{"compound": "Ga2CO", "space_group": "P3m1", "method": "PBE", "stiffness matrix element C33 [GPa]": 199.2, "stiffness matrix element C44 [GPa]": 60.45, "Poisson's ratio νH in the Hill approximation": 0.303, "speed of sound (longitudinal, polycrystalline) [km/s]": 6.149, "polycrystalline transverse sound velocity [km/s]": 3.268, "Debye temperature ΘD from the average sound velocity [K]": 464.5}
{"compound": "Sn2CGe", "space_group": "P6_3mc", "method": "PBEsol", "stiffness matrix element C33 [GPa]": 156.6, "stiffness matrix element C44 [GPa]": 30.20, "Poisson's ratio νH in the Hill approximation": 0.309, "empirically predicted hardness HV [GPa]": 4.779, "speed of sound (longitudinal, polycrystalline) [km/s]": 4.316, "polycrystalline transverse sound velocity [km/s]": 2.271}